Simulation summary

| Formula | Symmetry | Case | Theory | Result |
|---|---|---|---|---|
| PdNb2S4 | P-1, no. 2 | - | HSE06 | computed band gap 0.00 eV |
| SrGaN | P4/nmm | (100) surface, 3.8 Å film | mBEEF | electron affinity 1.61 eV |
| SnPdZr | P63/mmc, no. 194 | - | SevenNet-0 (machine-learned potential) | lowest optical phonon at the zone centre (negative if imaginary) 62.35 cm⁻¹ |
| ZrTiV4Ge4 | P4/m | - | r2SCAN+rVV10 | density of states within about 0.4 eV of the Fermi level 0.543 states/eV per atom |